A missing S atom neighboring a N substitutional on S (v_S–N_S) in 2H-WS2 (P63/mmc) (2H phase, experimental lattice constants, charge state +1, C_3v symmetry) was studied in hybrid DFT (HSE06), where its average distance between the defect N atom and 3 neighboring W atoms equals 1.933 Å.